Relaxed structures from a DFT study of La on Zr's site next to P on Si's site in ZrSiO4 (I41/amd)

They can include metastable forms and reference structures, such as a clean host or a free molecule. Learned potentials proposed many of the starting structures, and made any amorphous part.

A periodic cell (LaO120PSi29Zr29, charge -2), relaxed in HSEsol:
180
Lattice="-9.8606 3.2869 -8.9047 3.2869 9.8606 8.9047 9.8606 -3.2869 -8.9047" pbc="T T T"
O 0.024 1.19 -15.929
O 1.123 3.289 -14.384
O 1.212 -0.037 -13.772
Zr 3.271 0.04 -13.345
Si -0.186 3.256 -13.298
O -3.116 1.95 -12.885
O 3.266 2.102 -12.921
O 0.201 2.019 -12.257
P -2.267 3.148 -12.347
O 0.143 4.496 -12.242
Zr 0.03 -0.005 -11.865
Si 3.291 3.31 -11.86
O 2.115 6.591 -11.455
O 2.085 0.007 -11.438
O 4.501 0.041 -11.447
O -2.067 3.234 -10.81
O 4.518 3.302 -10.822
O 2.125 3.299 -10.743
O -4.555 3.295 -10.633
Si 3.295 0.01 -10.377
Zr -6.453 3.295 -10.358
Si 3.314 6.579 -10.381
Zr 0.078 3.278 -10.348
O 6.541 -1.225 -10.033
O 0.009 1.198 -9.952
O 6.557 1.209 -10.014
O 0.065 5.348 -9.938
O -3.248 1.177 -9.319
O 3.291 1.217 -9.308
O 3.308 5.367 -9.314
O 3.286 7.782 -9.31
O -3.266 5.375 -9.247
Si 6.555 -0.016 -8.972
Zr -3.396 3.282 -9.003
Zr 3.304 3.293 -8.894
Si 0.014 6.572 -8.892
O 5.367 3.297 -8.553
O -7.81 3.269 -8.46
O -1.226 3.283 -8.545
O 1.204 3.267 -8.457
O -5.386 3.304 -8.366
O 7.774 -0.054 -7.935
O 5.342 -0.045 -7.902
O 1.22 0.004 -7.825
O -1.2 6.588 -7.828
O 1.219 6.561 -7.812
O 5.362 6.61 -7.849
Si 6.586 3.297 -7.496
Zr 3.279 0.003 -7.417
Si -6.631 3.299 -7.373
Si -0.06 3.274 -7.437
Zr -3.303 6.56 -7.4
Zr 3.295 6.575 -7.415
O -3.3 2.056 -7.008
O 3.267 2.079 -7.012
O -3.301 4.51 -6.981
O 3.253 4.492 -7.016
O 3.266 8.634 -6.998
O 6.56 2.001 -6.548
O 6.589 4.565 -6.519
O 6.567 -2.097 -6.367
O -0.069 2.059 -6.37
O -0.071 4.487 -6.37
O 0.031 8.632 -6.36
O -6.644 4.519 -6.315
Zr 6.56 -0.018 -6.079
Si -3.319 3.277 -5.962
Zr 0.013 -0.004 -5.928
Si 3.17 3.286 -5.94
Zr -0.003 6.548 -5.945
Zr -6.66 6.591 -5.901
Zr 6.583 6.594 -5.941
Si 3.298 9.853 -5.943
O 8.658 -0.005 -5.729
O 2.104 0.014 -5.514
O 4.52 0.003 -5.545
O 2.076 6.545 -5.511
O -4.528 6.589 -5.508
O -2.084 6.589 -5.52
O 4.494 6.566 -5.527
O -4.523 3.289 -4.877
O -2.117 3.268 -4.874
O 1.932 3.281 -4.921
O -2.038 9.862 -4.871
O 2.092 9.876 -4.869
O 8.851 3.208 -4.827
O 4.301 3.293 -4.819
Zr -0.058 3.271 -4.459
Si -3.304 6.586 -4.461
Zr 0.026 9.805 -4.457
Si 3.328 0.007 -4.443
La 6.568 3.261 -4.445
Si 3.292 6.556 -4.447
O 6.7 0.956 -4.085
O 6.59 5.535 -4.076
O 0.033 7.754 -4.051
O -0.007 1.204 -4.043
O -0.01 5.346 -4.047
O -6.584 7.804 -4.021
O 6.588 7.896 -3.992
O -3.293 1.199 -3.406
O 3.292 1.218 -3.381
O -3.286 5.368 -3.402
O 3.28 5.358 -3.364
O 9.867 5.353 -3.379
O -3.276 7.794 -3.387
O 3.301 7.771 -3.384
Si 0.021 0 -2.963
Zr -3.308 3.28 -3.002
Zr 9.906 3.256 -2.952
Si 0.018 6.55 -2.975
Si 6.585 6.669 -2.957
Zr -3.251 9.882 -2.957
Zr 3.262 3.272 -2.937
O -1.236 3.276 -2.554
O 1.184 3.289 -2.569
O -1.18 9.816 -2.562
O 1.246 9.803 -2.542
O -5.329 9.86 -2.538
O 5.29 3.298 -2.373
O 7.869 3.266 -2.381
O 1.211 -0.008 -1.892
O -1.197 6.567 -1.925
O 1.223 6.564 -1.901
O 5.375 6.601 -1.888
O 7.791 6.602 -1.884
Si -0.015 3.282 -1.494
Zr -3.272 6.579 -1.517
Zr 3.303 6.567 -1.48
Zr 9.873 6.556 -1.499
Si 0.024 9.841 -1.488
Si 6.581 3.284 -1.418
O -3.266 8.649 -1.064
O 3.318 8.638 -1.06
O -3.273 11.061 -1.08
O 3.219 2.087 -1.036
O 3.235 4.516 -1.034
O 9.918 4.498 -1.049
O 0.006 2.072 -0.43
O -0.004 4.498 -0.436
O 6.58 4.513 -0.364
O 0.003 8.631 -0.416
O 6.57 8.656 -0.411
Zr 0.024 -0.001 -0.02
Si 3.276 3.295 0.022
Zr 0.019 6.569 -0.005
Zr 6.589 6.568 0.01
Si 3.295 9.845 0.01
Si -3.277 9.867 0
O -2.056 6.563 0.351
O 2.103 6.601 0.421
O 4.52 6.562 0.414
O 8.664 6.554 0.411
O 11.083 6.582 0.401
O 2.073 3.303 1.106
O 4.484 3.289 1.087
O 2.089 9.822 1.078
O -2.063 9.906 1.06
Zr 0.01 3.28 1.472
Si 3.317 6.577 1.488
Si 9.879 6.553 1.471
Zr 0.008 9.863 1.476
O 0.076 5.375 1.86
O 6.591 5.369 1.915
O 0.024 7.78 1.895
O 6.594 7.788 1.903
O 3.362 7.793 2.547
O 3.317 5.368 2.556
O -3.328 11.947 2.592
Si 0.125 6.563 2.957
Si 6.607 6.579 2.974
O 1.224 9.834 3.384
O -1.198 9.855 3.369
O 1.353 6.611 3.995
O 5.406 6.58 4.049
Si 0.006 9.84 4.444
Zr 3.344 6.586 4.462
O 3.32 8.656 4.863
O 6.614 8.639 5.501
O 2.075 9.86 6.987
